tetragonal Ba-Ag-Bi compound BaAgBi(100) slab in P4/nmm, No. 129, 5.0 Å thin film by r²SCAN => electron affinity χ 2.5 eV
trigonal Pb₃Se₂Te(112̄0) slab in P3̄m1, No. 164, 8.8 Å thin film by vdW-DF3-opt2 => electron affinity χ 3.9 eV
monoclinic AsSe₂ in C2/m, No. 12, two-dimensional structure, number of layers: 1 by HSE06+D3 => electron affinity χ 3.9 eV
chalcopyrite lithium aluminum ditelluride(110) slab, 15.7 Å thin film by HISS => electron affinity χ 3.4 eV
trigonal K₂Mg₂Si₂O₇(101̄0) slab in P3̄1m, No. 162, 4.4 Å thin film by r²SCAN+rVV10 => electron affinity χ 0.9 eV
monoclinic Ag₂CdP₂S₆ in C2/c, No. 15, two-dimensional structure, number of layers: 1 by HSE03 => electron affinity χ 3.6 eV
orthorhombic Al₂GaPAs₂(010) slab in Imm2, No. 44, 11.9 Å thin film by HSE06@PBE => electron affinity χ 3.9 eV
RbNaZnS2 in C2/c, (100) surface, 10.1 Å film by GGA-PBEsol => electron affinity χ 3.2 eV
trigonal barium zinc oxysulfide(112̄0) slab in P3m1, No. 156, 8.0 Å thin film by GGA-PBEsol => electron affinity χ 1.9 eV
RbNa2Bi in Fm-3m, (110) surface, 16.9 Å film by TASK => electron affinity χ 1.0 eV
monoclinic scandium oxyiodide in C2/m, No. 12, two-dimensional structure, layer count 2 by rVV10 => electron affinity χ 4.0 eV
In₄Se₃S, substitutional gallium impurity at the indium site (site 1 of 4) in a sheet, 6.25% Ga doping by HSEsol+SOC (remark: doubtful) => electron affinity χ 4.3 eV
orthorhombic In₂Ga₃P₄As(100) slab in Imm2, No. 44, 6.0 Å thin film by GGA-PBEsol => electron affinity χ 4.9 eV
Sr2BiI, (11-20) film, about 10 Å thick (on the ordered crystal's own axes) by r²SCAN => electron affinity χ 2.6 eV
tetragonal InGa₂As₂Sb(100) slab in I4̄m2, No. 119, 8.4 Å thin film by HSE12 => electron affinity χ 3.7 eV
InCdBr3 in Pnma, (010) surface, 8.1 Å film by LDA => electron affinity χ 3.4 eV
trigonal K₃Cl₂I(112̄0) slab in P3̄m1, No. 164, 6.9 Å thin film by GGA-PBEsol => electron affinity χ 1.7 eV
KLiO in Cmce, (001) surface, 12.8 Å film by GGA-PBEsol => electron affinity χ 2.1 eV
MgI2 in P3m1, sheet, 1 layer by GAM => electron affinity χ 2.6 eV
orthorhombic gallium aluminum nitride (GaAl₄N₅) in Immm, No. 71, (001)-oriented surface, 7.2 Å thin film by r²SCAN => electron affinity χ 3.7 eV
FeF2 in Pbcn, (010) surface, 11.5 Å film by HSE06 (remark: not the ground state; doubtful) => electron affinity χ 2.8 eV
tetragonal rubidium palladium hydride (Rb₂PdH₄) in I4/mmm, No. 139, (100)-oriented surface, 9.0 Å thin film by HSE06 => electron affinity χ 1.7 eV
tetragonal Ga₅As₄Sb(100) slab in I4̄, No. 82, 13.6 Å thin film by r²SCAN => electron affinity χ 3.6 eV
Ag3AsSe4 in Pmn21, (100) surface, 8.0 Å film by r²SCAN => electron affinity χ 3.8 eV